At the r2SCAN meta-GGA level, YZrAsS in No. 129 shows a density of 5.73 g/cm³, an energy above competing phases of 96 meV/atom, a cohesive energy of 5.66 eV/atom and a states at Fermi level of 0.52 per eV per atom.
According to r2SCAN meta-GGA, V₂Ni₂Pt in No. 71 has a density of 11.03 g/cm³, a cohesive energy of 5.22 eV/atom and a states at Fermi level of 0.797 per eV per atom.
According to r2SCAN meta-GGA, LiTaAl₂ in No. 123 has a density of 6.56 g/cm³, a cohesive energy of 4.37 eV/atom and a states at Fermi level of 0.27 per eV per atom.
According to r2SCAN+rVV10, lead selenite in No. 11 has a density of 7.14 g/cm³, an energy above competing phases of -63 meV/atom and a cohesive energy of 4.03 eV/atom. When it is measured, the density is 7 g/cm³ (monoclinic, 298 K).